Calculated properties

We ran r²SCAN+rVV10 on Gd2TeSe2 (Immm) and found that its largest atomic moment is 6.99 μB, its magnetisation is 0.00 T and its lead of parallel spins over the best other order is -6 meV per magnetic atom.